Simulation summary

| Compound | Space group | System | Functional | Remark | Result |
|---|---|---|---|---|---|
| MgSc$_2$InN (magnesium scandium indium nitride) | P4/mmm, tetragonal | neutral indium on the scandium site (In$_{Sc}$), 30-atom cell | BEEF-vdW | - | density of states within about 0.4 eV of the Fermi level 0.279 states/eV per atom |
| aluminate sodalite Al$_6$Cd$_4$O$_{12}$Te | - | aluminum-site silicon (Si$_{Al}$), 1 in 12 | DFT-r2SCAN | doubtful | substitution energy 1.52 eV |
| Hf$_{11}$TiN$_{16}$ (hafnium titanium nitride) | Pm, monoclinic | - | DFT-PBEsol | - | mean electron effective mass 0.55 m_e |
| L12 CuAu$_3$ | - | gold-site tantalum (Ta$_{Au}$), 1 in 24 | DFT-r2SCAN | - | lattice constant a 4.014 Å; mean distance from the doped site to its 12 nearest neighbours 2.799 Å; change in volume per atom 0.112 % |